DFT results

RPBE run on Sc3Ru4Al12 (P63/mmc), (10-10) surface finished: adsorption energy of N by RPBE = -1.19 eV
DFT-r2SCAN run on ordered Hf₀.₄Zr₀.₆Ge (Cmcm, orthorhombic) finished: volume = 18.5 Å³/atom